Calculated properties

Crystal  Case  Theory  Remark  Result
indium zinc oxide (amorphous, 1 In per 3 Zn)  18 In atoms, quenched sample no. 4, free of defects  LAK on r²SCAN geometries  such values missed their lab check, which had only other elements; a learned potential made the glass  all-site mean magnitude of C_Q (e²qQ/h) for ¹¹⁵In 178 MHz; average magnitude of C_Q(¹¹⁵In) for the 9 In atoms bonded to 5 O 209 MHz; average magnitude of C_Q(¹¹⁵In) for the 9 In atoms bonded to 6 O 146 MHz
Ca(allyl)(g) → Ca(g) + allyl(g)  -  PBE0-D3(BJ)//ωB97X-D3(BJ)  not checked against measurements  bond dissociation energy at 0 K 1.64 eV